Relaxed structures from a DFT study of SiH2I adsorbed on Ni/Si-terminated NiSi(111) precovered with 1.9 Me-amd per nm²

They can include metastable forms and reference structures, such as a clean host or a free molecule. Learned potentials proposed many of the starting structures, and made any amorphous part.

A slab (C12H29IN6Ni56Si65), relaxed in rev-vdW-DF2 with the first 68 atoms held:
169
Lattice="12.7812 0 0 -2.3901 12.0786 0 0 0 25" pbc="T T F"
Si 12.391 1.375 6
Si 5.402 4.395 6
Si 11.195 7.415 6
Si 4.207 10.434 6
Ni 7.761 0.351 6.214
Ni 0.773 3.371 6.214
Ni 6.566 6.391 6.214
Ni -0.422 9.41 6.214
Si 2.795 2.331 6.349
Si 8.588 5.351 6.349
Si 1.6 8.37 6.349
Si 7.393 11.39 6.349
Si 8.068 2.721 6.425
Si 1.08 5.741 6.425
Si 6.873 8.76 6.425
Si -0.115 11.78 6.425
Ni 10.09 1.681 6.56
Ni 3.102 4.701 6.56
Ni 8.895 7.721 6.56
Ni 1.907 10.74 6.56
Si 5.46 0.657 6.774
Si 11.253 3.677 6.774
Si 4.265 6.697 6.774
Si 10.058 9.716 6.774
Ni 4.741 2.824 7.511
Ni 10.534 5.844 7.511
Ni 3.546 8.863 7.511
Ni 9.339 11.883 7.511
Ni 1.213 1.257 7.78
Ni 7.007 4.277 7.78
Ni 0.018 7.296 7.78
Ni 5.811 10.316 7.78
Si 7.483 0.404 8.517
Si 0.494 3.424 8.517
Si 6.288 6.443 8.517
Si -0.701 9.463 8.517
Ni 8.646 2.4 8.731
Ni 1.658 5.42 8.731
Ni 7.451 8.439 8.731
Ni 0.463 11.459 8.731
Si 10.668 1.36 8.866
Si 3.16 1.75 8.942
Si 3.68 4.379 8.866
Si 8.953 4.77 8.942
Si 9.473 7.399 8.866
Si 1.965 7.789 8.942
Si 2.485 10.419 8.866
Si 7.758 10.809 8.942
Ni 5.182 0.71 9.077
Ni 10.975 3.73 9.077
Ni 3.987 6.749 9.077
Ni 9.78 9.769 9.077
Si 6.345 2.706 9.291
Si -0.643 5.725 9.291
Si 5.15 8.745 9.291
Si -1.838 11.765 9.291
Ni -0.167 1.853 10.028
Ni 5.627 4.873 10.028
Ni -1.362 7.892 10.028
Ni 4.432 10.912 10.028
Ni 9.087 0.286 10.296
Ni 2.099 3.305 10.296
Ni 7.892 6.325 10.296
Ni 0.903 9.345 10.296
Si 8.368 2.453 11.033
Si 1.38 5.472 11.033
Si 7.173 8.492 11.033
Si 0.185 11.512 11.033
Ni 8.344 10.507 11.247
Ni 3.75 1.448 11.253
Ni 9.498 4.472 11.29
Ni 2.529 7.476 11.296
Si 5.736 0.367 11.402
Si 11.512 3.389 11.405
Si 4.549 6.395 11.426
Si 9.82 6.849 11.431
Si 10.37 9.451 11.402
Si 2.86 9.822 11.433
Si 11.013 0.803 11.491
Si 4.068 3.782 11.478
Ni -0.972 5.749 11.503
Ni 6.081 2.722 11.601
Ni 4.881 8.752 11.557
Ni -2.126 11.813 11.609
Si 1.484 1.688 11.71
Si 6.068 10.762 11.707
Si 7.202 4.768 11.765
Si 0.224 7.75 11.855
Ni 7.631 0.878 12.584
Ni 0.654 3.879 12.595
Ni -0.474 9.922 12.598
Ni 6.445 6.978 12.673
Ni 2.913 5.262 12.832
Ni 8.733 8.396 12.819
Ni 1.79 11.369 12.832
Ni 9.981 2.397 12.917
Ni 10.284 6.46 13.636
Ni 11.454 0.445 13.737
Si 3.402 1.304 13.663
Ni 4.542 3.357 13.731
Si 9.126 4.404 13.684
Si -0.454 5.513 13.726
Si 2.245 7.352 13.658
Ni 3.411 9.392 13.661
Si 7.989 10.45 13.651
Ni 1.065 1.446 13.838
Ni 5.675 10.61 13.836
Ni 6.814 4.726 13.942
Si 10.657 8.854 13.937
Si 6.759 2.494 14.033
Si 4.812 5.757 13.956
Si -1.823 11.33 14.001
Si 3.71 11.712 14.015
Si 12.004 2.735 14.092
Si 9.221 0.608 14.206
Si 2.222 3.45 14.203
Si 8.079 6.675 14.232
Ni -0.121 7.71 14.18
Si 5.418 8.372 14.155
Si 1.226 9.687 14.206
N 6.14 0.4 15.611
C 7.13 1.513 15.73
N 8.508 0.988 15.77
N -0.612 3.333 15.866
N 1.701 3.895 15.92
H -0.259 7.526 15.868
N 7.896 7.114 16.014
N 5.768 8.139 16.012
H 10.229 2.563 16.082
H 9.924 6.625 16.14
H 3.748 4.174 16.233
Si 0.526 8.863 16.242
H 3.983 9.217 16.163
H 4.287 1.105 16.429
H 2.118 11.423 16.377
C 5.038 0.294 16.55
C 0.465 3.859 16.473
C 10.924 3.208 16.637
C 6.816 7.612 16.65
C 2.804 4.421 16.74
H 10.432 4.186 16.766
H 2.754 5.521 16.83
C 9.079 6.785 16.828
C 4.666 8.671 16.829
H 7.467 11.843 16.813
C 6.864 2.434 16.919
H 5.861 2.88 16.85
H 7.596 3.256 16.89
C 8.89 0.266 16.979
H 1.562 8.316 17.181
H 5.751 11.572 17.241
H 4.089 7.861 17.306
H 8.932 5.859 17.411
H 9.346 7.614 17.5
H 5.39 0.298 17.594
H 11.105 2.75 17.621
H 5.029 9.369 17.598
H 2.819 3.966 17.742
I -1.114 10.071 17.735
H 9.006 0.943 17.844
C 0.299 4.469 17.842
H 6.952 1.919 17.89
H 0.917 5.369 17.939
H -0.739 4.756 18.028
C 6.794 7.567 18.158
H 7.442 6.778 18.548
H 5.779 7.389 18.528
H 0.604 3.765 18.635
H 7.138 8.526 18.581

A slab (C12H29IN6Ni56Si65), relaxed in rev-vdW-DF2 with the first 68 atoms held:
169
Lattice="12.7812 0 0 -2.3901 12.0786 0 0 0 25" pbc="T T F"
Si 12.391 1.375 6
Si 5.402 4.395 6
Si 11.195 7.415 6
Si 4.207 10.434 6
Ni 7.761 0.351 6.214
Ni 0.773 3.371 6.214
Ni 6.566 6.391 6.214
Ni -0.422 9.41 6.214
Si 2.795 2.331 6.349
Si 8.588 5.351 6.349
Si 1.6 8.37 6.349
Si 7.393 11.39 6.349
Si 8.068 2.721 6.425
Si 1.08 5.741 6.425
Si 6.873 8.76 6.425
Si -0.115 11.78 6.425
Ni 10.09 1.681 6.56
Ni 3.102 4.701 6.56
Ni 8.895 7.721 6.56
Ni 1.907 10.74 6.56
Si 5.46 0.657 6.774
Si 11.253 3.677 6.774
Si 4.265 6.697 6.774
Si 10.058 9.716 6.774
Ni 4.741 2.824 7.511
Ni 10.534 5.844 7.511
Ni 3.546 8.863 7.511
Ni 9.339 11.883 7.511
Ni 1.213 1.257 7.78
Ni 7.007 4.277 7.78
Ni 0.018 7.296 7.78
Ni 5.811 10.316 7.78
Si 7.483 0.404 8.517
Si 0.494 3.424 8.517
Si 6.288 6.443 8.517
Si -0.701 9.463 8.517
Ni 8.646 2.4 8.731
Ni 1.658 5.42 8.731
Ni 7.451 8.439 8.731
Ni 0.463 11.459 8.731
Si 10.668 1.36 8.866
Si 3.16 1.75 8.942
Si 3.68 4.379 8.866
Si 8.953 4.77 8.942
Si 9.473 7.399 8.866
Si 1.965 7.789 8.942
Si 2.485 10.419 8.866
Si 7.758 10.809 8.942
Ni 5.182 0.71 9.077
Ni 10.975 3.73 9.077
Ni 3.987 6.749 9.077
Ni 9.78 9.769 9.077
Si 6.345 2.706 9.291
Si -0.643 5.725 9.291
Si 5.15 8.745 9.291
Si -1.838 11.765 9.291
Ni -0.167 1.853 10.028
Ni 5.627 4.873 10.028
Ni -1.362 7.892 10.028
Ni 4.432 10.912 10.028
Ni 9.087 0.286 10.296
Ni 2.099 3.305 10.296
Ni 7.892 6.325 10.296
Ni 0.903 9.345 10.296
Si 8.368 2.453 11.033
Si 1.38 5.472 11.033
Si 7.173 8.492 11.033
Si 0.185 11.512 11.033
Ni 8.347 10.5 11.25
Ni 3.73 1.433 11.254
Ni 9.509 4.472 11.275
Ni 2.561 7.486 11.285
Si 5.716 0.354 11.413
Si 11.529 3.376 11.427
Si 4.566 6.397 11.423
Si 9.824 6.839 11.439
Si 10.336 9.435 11.412
Si 11.046 0.761 11.508
Si 4.073 3.769 11.459
Si 2.856 9.823 11.461
Ni 6.087 2.704 11.587
Ni -0.938 5.747 11.579
Ni 4.876 8.753 11.559
Ni -2.097 11.787 11.624
Si 1.446 1.726 11.744
Si 7.204 4.764 11.748
Si 0.279 7.725 11.727
Si 6.078 10.755 11.71
Ni 7.637 0.857 12.569
Ni 0.687 3.895 12.555
Ni -0.516 9.886 12.57
Ni 6.422 6.99 12.695
Ni 9.918 2.34 12.824
Ni 2.94 5.287 12.792
Ni 8.753 8.384 12.868
Ni 1.735 11.338 12.855
Si 3.373 1.325 13.645
Si 9.1 4.37 13.642
Ni 4.614 3.347 13.678
Ni 10.258 6.432 13.657
Si 2.248 7.335 13.689
Ni 3.36 9.394 13.702
Si 7.991 10.441 13.65
Ni 11.569 0.401 13.751
Ni 5.663 10.666 13.83
Ni 1.034 1.688 13.904
Ni 6.798 4.713 13.913
Ni -0.115 7.484 13.871
Si 6.814 2.486 13.995
Si 11.86 2.79 14.037
Si -0.624 5.265 13.957
Si 4.792 5.723 13.974
Si 10.722 8.71 14.012
Si -1.233 11.566 14.008
Si 3.673 11.723 14.008
Si 9.29 0.59 14.189
Si 2.361 3.557 14.205
Si 8.062 6.649 14.225
Si 5.458 8.446 14.159
Si 1.105 9.551 14.199
N 6.156 0.436 15.587
N 10.78 9.535 15.576
N 8.546 0.982 15.726
C 7.178 1.521 15.697
C -0.935 10.574 15.705
N 0.397 9.949 15.751
N 7.741 6.813 16.032
N 5.843 8.228 16.01
H 9.552 5.776 16.233
H 8.966 8.757 16.225
H 4.441 9.777 16.176
H 2.026 11.594 16.287
C 5.047 0.385 16.527
H 4.399 1.283 16.467
Si 1.891 3.74 16.48
C 9.667 9.551 16.503
H 9.101 10.503 16.466
C 6.736 7.468 16.653
H 10.046 0.05 16.844
H 5.959 2.976 16.768
H 0.482 4.088 16.849
H 1.627 8.601 16.794
C 4.941 9.055 16.836
H -2.082 12.064 16.811
H 2.066 0.165 16.903
C 6.926 2.461 16.872
H 7.715 3.226 16.869
C 8.727 6.111 16.876
C -1.139 11.506 16.896
C 9.092 0.572 17.011
C 0.722 9.202 16.965
H -0.093 8.505 17.238
H 2.294 2.528 17.26
H 4.162 8.444 17.319
H 8.289 5.23 17.368
H 9.997 9.383 17.544
H 6.019 11.961 17.542
H 5.4 0.283 17.567
I 3.279 5.558 17.585
H 9.148 6.784 17.638
H 5.505 9.618 17.594
H 9.297 1.432 17.672
H 6.945 1.945 17.846
H 0.915 9.875 17.82
H -1.131 10.972 17.86
C 6.663 7.348 18.154
H 6.879 6.32 18.468
H 5.678 7.615 18.54
H 7.41 8.005 18.632

A slab (C12H29IN6Ni56Si65), relaxed in rev-vdW-DF2 with the first 68 atoms held:
169
Lattice="12.7812 0 0 -2.3901 12.0786 0 0 0 25" pbc="T T F"
Si 12.391 1.375 6
Si 5.402 4.395 6
Si 11.195 7.415 6
Si 4.207 10.434 6
Ni 7.761 0.351 6.214
Ni 0.773 3.371 6.214
Ni 6.566 6.391 6.214
Ni -0.422 9.41 6.214
Si 2.795 2.331 6.349
Si 8.588 5.351 6.349
Si 1.6 8.37 6.349
Si 7.393 11.39 6.349
Si 8.068 2.721 6.425
Si 1.08 5.741 6.425
Si 6.873 8.76 6.425
Si -0.115 11.78 6.425
Ni 10.09 1.681 6.56
Ni 3.102 4.701 6.56
Ni 8.895 7.721 6.56
Ni 1.907 10.74 6.56
Si 5.46 0.657 6.774
Si 11.253 3.677 6.774
Si 4.265 6.697 6.774
Si 10.058 9.716 6.774
Ni 4.741 2.824 7.511
Ni 10.534 5.844 7.511
Ni 3.546 8.863 7.511
Ni 9.339 11.883 7.511
Ni 1.213 1.257 7.78
Ni 7.007 4.277 7.78
Ni 0.018 7.296 7.78
Ni 5.811 10.316 7.78
Si 7.483 0.404 8.517
Si 0.494 3.424 8.517
Si 6.288 6.443 8.517
Si -0.701 9.463 8.517
Ni 8.646 2.4 8.731
Ni 1.658 5.42 8.731
Ni 7.451 8.439 8.731
Ni 0.463 11.459 8.731
Si 10.668 1.36 8.866
Si 3.16 1.75 8.942
Si 3.68 4.379 8.866
Si 8.953 4.77 8.942
Si 9.473 7.399 8.866
Si 1.965 7.789 8.942
Si 2.485 10.419 8.866
Si 7.758 10.809 8.942
Ni 5.182 0.71 9.077
Ni 10.975 3.73 9.077
Ni 3.987 6.749 9.077
Ni 9.78 9.769 9.077
Si 6.345 2.706 9.291
Si -0.643 5.725 9.291
Si 5.15 8.745 9.291
Si -1.838 11.765 9.291
Ni -0.167 1.853 10.028
Ni 5.627 4.873 10.028
Ni -1.362 7.892 10.028
Ni 4.432 10.912 10.028
Ni 9.087 0.286 10.296
Ni 2.099 3.305 10.296
Ni 7.892 6.325 10.296
Ni 0.903 9.345 10.296
Si 8.368 2.453 11.033
Si 1.38 5.472 11.033
Si 7.173 8.492 11.033
Si 0.185 11.512 11.033
Ni 8.357 10.505 11.248
Ni 3.72 1.431 11.256
Ni 9.501 4.466 11.287
Ni 2.551 7.494 11.277
Si 5.721 0.358 11.406
Si 11.508 3.363 11.436
Si 4.565 6.414 11.417
Si 9.826 6.828 11.437
Si 10.336 9.428 11.419
Si 11.047 0.765 11.507
Ni 6.031 2.721 11.523
Si 4.039 3.805 11.45
Si 2.848 9.84 11.496
Ni -0.939 5.742 11.582
Ni 4.877 8.778 11.588
Ni -2.1 11.785 11.615
Si 1.434 1.726 11.745
Si 0.268 7.733 11.729
Si 6.092 10.745 11.676
Si 7.195 4.748 11.764
Ni 0.674 3.896 12.546
Ni 7.631 0.87 12.604
Ni -0.523 9.905 12.584
Ni 6.445 6.97 12.668
Ni 2.923 5.329 12.805
Ni 9.918 2.286 12.871
Ni 8.753 8.358 12.867
Ni 1.801 11.406 12.918
Si 3.353 1.359 13.642
Ni 4.513 3.419 13.673
Si 9.095 4.333 13.654
Ni 10.259 6.41 13.656
Si 2.232 7.374 13.682
Si 7.999 10.389 13.659
Ni 11.544 0.361 13.755
Si 6.563 2.5 13.774
Ni 3.345 9.427 13.751
Ni 5.652 10.539 13.777
Ni 1.027 1.678 13.911
Ni 6.779 4.694 13.94
Ni -0.116 7.494 13.875
Si 11.86 2.785 14.026
Si -0.612 5.267 13.966
Si 4.795 5.801 13.968
Si 10.716 8.691 14.018
Si -1.344 11.546 14.025
Si 3.793 11.765 14.075
Si 9.213 0.438 14.187
Si 2.288 3.594 14.216
Si 8.067 6.621 14.224
Si 5.351 8.321 14.2
Si 1.088 9.6 14.209
N 10.775 9.496 15.595
C -0.979 10.574 15.719
N 6.34 0.318 15.842
N 0.379 10.004 15.764
N 8.677 0.799 15.925
N 7.712 6.729 16.038
N 5.87 8.216 16.04
H 1.978 11.717 16.073
H 9.45 5.575 16.227
H 4.553 9.828 16.208
H 10.731 0.923 16.287
H 9.071 8.561 16.327
H 8.992 10.33 16.433
C 7.431 0.821 16.453
Si 1.868 3.745 16.501
C 9.671 9.455 16.532
C 5.072 0.309 16.587
H 4.618 1.316 16.617
C 6.74 7.421 16.672
C 9.797 1.242 16.773
H 1.668 8.715 16.807
H -2.192 11.998 16.838
H 1.943 0.212 16.892
H 9.837 2.342 16.86
H 0.453 3.969 16.938
C 8.621 5.911 16.863
C 5.048 9.111 16.875
C -1.213 11.501 16.909
C 0.73 9.265 16.974
H -0.046 8.522 17.235
H 2.397 2.565 17.259
H 8.107 5.022 17.265
H 4.262 8.559 17.416
I 3.143 5.668 17.584
H 10.025 9.405 17.576
H 5.673 9.672 17.587
H 2.82 12.015 17.613
H 9.049 6.497 17.69
H 9.753 0.789 17.774
C 7.243 1.471 17.802
H 0.879 9.939 17.837
H 6.266 1.965 17.857
H -1.154 10.979 17.878
H 8.013 2.227 17.985
C 6.673 7.295 18.174
H 6.819 6.252 18.477
H 7.293 0.733 18.621
H 5.711 7.624 18.569
H 7.468 7.895 18.65

A slab (C12H27N6Ni56Si64), relaxed in rev-vdW-DF2 with the first 68 atoms held:
165
Lattice="12.7812 0 0 -2.3901 12.0786 0 0 0 25" pbc="T T F"
Si 12.391 1.375 6
Si 5.402 4.395 6
Si 11.195 7.415 6
Si 4.207 10.434 6
Ni 7.761 0.351 6.214
Ni 0.773 3.371 6.214
Ni 6.566 6.391 6.214
Ni -0.422 9.41 6.214
Si 2.795 2.331 6.349
Si 8.588 5.351 6.349
Si 1.6 8.37 6.349
Si 7.393 11.39 6.349
Si 8.068 2.721 6.425
Si 1.08 5.741 6.425
Si 6.873 8.76 6.425
Si -0.115 11.78 6.425
Ni 10.09 1.681 6.56
Ni 3.102 4.701 6.56
Ni 8.895 7.721 6.56
Ni 1.907 10.74 6.56
Si 5.46 0.657 6.774
Si 11.253 3.677 6.774
Si 4.265 6.697 6.774
Si 10.058 9.716 6.774
Ni 4.741 2.824 7.511
Ni 10.534 5.844 7.511
Ni 3.546 8.863 7.511
Ni 9.339 11.883 7.511
Ni 1.213 1.257 7.78
Ni 7.007 4.277 7.78
Ni 0.018 7.296 7.78
Ni 5.811 10.316 7.78
Si 7.483 0.404 8.517
Si 0.494 3.424 8.517
Si 6.288 6.443 8.517
Si -0.701 9.463 8.517
Ni 8.646 2.4 8.731
Ni 1.658 5.42 8.731
Ni 7.451 8.439 8.731
Ni 0.463 11.459 8.731
Si 10.668 1.36 8.866
Si 3.16 1.75 8.942
Si 3.68 4.379 8.866
Si 8.953 4.77 8.942
Si 9.473 7.399 8.866
Si 1.965 7.789 8.942
Si 2.485 10.419 8.866
Si 7.758 10.809 8.942
Ni 5.182 0.71 9.077
Ni 10.975 3.73 9.077
Ni 3.987 6.749 9.077
Ni 9.78 9.769 9.077
Si 6.345 2.706 9.291
Si -0.643 5.725 9.291
Si 5.15 8.745 9.291
Si -1.838 11.765 9.291
Ni -0.167 1.853 10.028
Ni 5.627 4.873 10.028
Ni -1.362 7.892 10.028
Ni 4.432 10.912 10.028
Ni 9.087 0.286 10.296
Ni 2.099 3.305 10.296
Ni 7.892 6.325 10.296
Ni 0.903 9.345 10.296
Si 8.368 2.453 11.033
Si 1.38 5.472 11.033
Si 7.173 8.492 11.033
Si 0.185 11.512 11.033
Ni 3.732 1.418 11.225
Ni 8.346 10.498 11.249
Ni 9.507 4.469 11.274
Ni 2.561 7.489 11.282
Si 5.723 0.352 11.41
Si 11.525 3.376 11.418
Si 4.558 6.39 11.421
Si 9.824 6.839 11.436
Si 10.338 9.435 11.411
Si 11.046 0.759 11.508
Si 4.065 3.758 11.475
Si 2.861 9.821 11.456
Ni 6.087 2.701 11.581
Ni -0.942 5.748 11.578
Ni 4.877 8.751 11.561
Ni -2.099 11.785 11.616
Si 7.205 4.759 11.749
Si 0.278 7.726 11.726
Si 6.078 10.755 11.714
Si 1.448 1.733 11.766
Ni 0.686 3.894 12.535
Ni 7.642 0.854 12.571
Ni -0.519 9.894 12.572
Ni 6.423 6.982 12.684
Ni 9.918 2.335 12.832
Ni 2.928 5.271 12.805
Ni 1.744 11.33 12.846
Ni 8.76 8.387 12.863
Si 3.399 1.306 13.62
Si 9.11 4.373 13.647
Ni 4.625 3.343 13.695
Ni 10.261 6.436 13.657
Si 2.241 7.34 13.679
Ni 3.356 9.393 13.701
Si 7.998 10.442 13.65
Ni 11.576 0.409 13.754
Ni 5.668 10.653 13.839
Ni 1.062 1.715 13.942
Ni 6.804 4.714 13.917
Ni -0.118 7.478 13.867
Si 6.838 2.486 13.999
Si 11.864 2.794 14.029
Si -0.632 5.257 13.959
Si 4.799 5.728 13.963
Si 10.726 8.713 14.015
Si -1.26 11.581 14.007
Si 3.679 11.719 14.01
Si 5.448 8.437 14.144
Si 9.293 0.582 14.196
Si 2.379 3.52 14.22
Si 8.067 6.655 14.212
Si 1.097 9.556 14.197
N 6.15 0.441 15.587
N 10.774 9.545 15.578
N 8.543 0.958 15.737
C 7.183 1.516 15.7
N 0.39 9.97 15.749
C -0.946 10.589 15.702
N 7.752 6.833 16.02
N 5.76 8.107 16.001
H 8.927 8.808 16.197
H 4.221 9.508 16.216
H 9.701 6.108 16.256
H 2.003 11.62 16.273
H 4.393 1.309 16.449
C 5.031 0.404 16.517
C 9.655 9.569 16.498
H 9.123 10.54 16.482
C 6.668 7.356 16.632
H 0.293 0 16.803
H 5.983 2.977 16.779
H 1.609 8.619 16.793
C 4.722 8.745 16.83
H 7.55 11.937 16.839
H 2.048 0.193 16.887
C 6.942 2.45 16.883
H 7.744 3.203 16.886
C 8.789 6.208 16.863
C -1.151 11.527 16.89
C 8.991 0.389 16.999
C 0.703 9.219 16.961
H 8.496 5.202 17.202
H 3.957 8.02 17.153
H -0.115 8.523 17.226
H 5.865 11.743 17.4
H 9.972 9.365 17.538
H 5.374 0.3 17.56
H 9.025 6.838 17.733
H 5.161 9.239 17.71
H 9.168 1.165 17.765
H 0.892 9.887 17.821
H 6.953 1.926 17.852
H -1.138 10.998 17.857
C 6.476 7.059 18.098
H 5.41 7.012 18.347
H 6.931 6.102 18.369
H 6.932 7.84 18.729
